Computed values

r2SCAN meta-GGA gives La8C3N in P63mc a nearest-neighbour bond length d(La–N) of 2.55 Å and a nearest-neighbour bond length d(La–C) of 2.58 Å.
r2SCAN meta-GGA predicts that In8AgLa2 in No. 123 has a nearest-neighbour bond length d(Ag–In) of 2.87 Å, a smallest indium–indium separation d_min of 3.10 Å and a nearest-neighbour bond length d(La–In) of 3.33 Å.
r2SCAN+U predicts that CsNa2Fe3P4O14Cl in No. 15 has a nearest-neighbour bond length d(P–O) of 1.51 Å, a nearest-neighbour bond length d(Fe–O) of 1.95 Å, a nearest-neighbour bond length d(Na–O) of 2.35 Å, a nearest-neighbour bond length d(Fe–Cl) of 2.49 Å and a nearest-neighbour bond length d(Cs–O) of 3.19 Å.
r2SCAN meta-GGA gives CaGdAgF6 in P-6 a nearest-neighbour bond length d(Ag–F) of 2.32 Å, a nearest-neighbour bond length d(Gd–F) of 2.33 Å and a nearest-neighbour bond length d(Ca–F) of 2.37 Å.
r2SCAN meta-GGA gives ThSi2-type YbSi2 a smallest silicon–silicon separation d_min of 2.27 Å and a nearest-neighbour bond length d(Yb–Si) of 3.03 Å.
r2SCAN meta-GGA gives Nb4BBi2 in I4/m a smallest boron–boron separation d_min of 2.15 Å, a nearest-neighbour bond length d(Nb–B) of 2.40 Å and a nearest-neighbour bond length d(Nb–Bi) of 2.95 Å.
r2SCAN meta-GGA gives Ag5Al3 in C2/m a nearest-neighbour bond length d(Ag–Al) of 2.75 Å.
r2SCAN meta-GGA predicts that CuPt3Sr4 in No. 25 has a nearest-neighbour bond length d(Pt–Cu) of 2.55 Å, a smallest platinum–platinum separation d_min of 2.80 Å, a nearest-neighbour bond length d(Sr–Cu) of 3.11 Å and a nearest-neighbour bond length d(Sr–Pt) of 3.11 Å.
r2SCAN meta-GGA predicts that Co3Sc2Ge in No. 194 has a smallest cobalt–cobalt separation d_min of 2.36 Å, a nearest-neighbour bond length d(Co–Ge) of 2.53 Å and a nearest-neighbour bond length d(Sc–Co) of 2.88 Å.
r2SCAN meta-GGA predicts that ErAl2Ge2 in P-3m1 has a nearest-neighbour bond length d(Al–Ge) of 2.53 Å and a nearest-neighbour bond length d(Er–Ge) of 2.96 Å.
r2SCAN meta-GGA gives SnScY in No. 139 a nearest-neighbour bond length d(Sc–Sn) of 3.06 Å and a nearest-neighbour bond length d(Y–Sn) of 3.17 Å.
r2SCAN meta-GGA predicts that Ir5Fe3 in No. 65 has a nearest-neighbour bond length d(Fe–Ir) of 2.58 Å and a smallest iridium–iridium separation d_min of 2.66 Å.
r2SCAN meta-GGA gives IrLa2Ca in No. 166 a nearest-neighbour bond length d(La–Ir) of 2.86 Å and a smallest calcium–calcium separation d_min of 4.18 Å.
r2SCAN+U predicts that InAlVF6 in P312 has a nearest-neighbour bond length d(Al–F) of 1.82 Å, a nearest-neighbour bond length d(V–F) of 2.09 Å and a nearest-neighbour bond length d(In–F) of 2.76 Å.
r2SCAN+rVV10 gives C24H28LiN8S4Sm in No. 82 a nearest-neighbour bond length d(C–H) of 1.08 Å, a nearest-neighbour bond length d(C–N) of 1.34 Å, a nearest-neighbour bond length d(C–S) of 1.72 Å, a nearest-neighbour bond length d(Li–N) of 2.29 Å and a nearest-neighbour bond length d(Sm–N) of 2.62 Å.
r2SCAN+rVV10 predicts that ScLa3Sb2 in No. 71 has a nearest-neighbour bond length d(Sc–Sb) of 3.18 Å, a nearest-neighbour bond length d(La–Sc) of 3.26 Å and a nearest-neighbour bond length d(La–Sb) of 3.31 Å.
r2SCAN+rVV10 predicts that NH3BH3 in No. 36 has a nearest-neighbour bond length d(N–H) of 1.02 Å and a nearest-neighbour bond length d(H–B) of 1.22 Å.
r2SCAN meta-GGA gives V2IrCsO8 in No. 147 a nearest-neighbour bond length d(V–O) of 1.62 Å, a nearest-neighbour bond length d(Ir–O) of 1.92 Å and a nearest-neighbour bond length d(Cs–O) of 3.25 Å.
r2SCAN meta-GGA gives Mg5HfAu6 in Immm a nearest-neighbour bond length d(Mg–Au) of 2.82 Å and a nearest-neighbour bond length d(Hf–Au) of 2.83 Å.
r2SCAN meta-GGA predicts that Sn2Pt5Y in No. 71 has a nearest-neighbour bond length d(Pt–Sn) of 2.64 Å and a nearest-neighbour bond length d(Y–Pt) of 2.82 Å.
r2SCAN meta-GGA predicts that In2Ca3Ge4 in No. 12 has a smallest germanium–germanium separation d_min of 2.61 Å, a nearest-neighbour bond length d(In–Ge) of 2.68 Å and a nearest-neighbour bond length d(Ca–Ge) of 2.92 Å.
r2SCAN meta-GGA predicts that InPdLa2O6 in No. 14 has a nearest-neighbour bond length d(Pd–O) of 2.04 Å, a nearest-neighbour bond length d(In–O) of 2.10 Å and a nearest-neighbour bond length d(La–O) of 2.40 Å.
r2SCAN meta-GGA predicts that CsCr3S3 in P63/m has a nearest-neighbour bond length d(Cr–S) of 2.40 Å and a nearest-neighbour bond length d(Cs–S) of 3.63 Å.
r2SCAN+rVV10 gives Np2UNa2Se6 in No. 12 a nearest-neighbour bond length d(U–Se) of 2.84 Å, a nearest-neighbour bond length d(Np–Se) of 2.92 Å and a nearest-neighbour bond length d(Na–Se) of 3.01 Å.